The (001) face of B2CoNi [P2_1/m] (t_film = 5.3 Å) was studied in r2SCAN, where its theoretical band gap equals 0.0 eV.